Simulation summary

When Ga2AlSb3 (Imm2) is calculated with DFT-r2SCAN, the cell length a is 4.354 Å, the length of lattice vector b is 13.05 Å, the c-axis length is 6.144 Å, the ρ_calc is 5.058 g/cc, the average nearest-neighbor distance is 2.659 Å and the shortest interatomic distance d_min is 2.656 Å.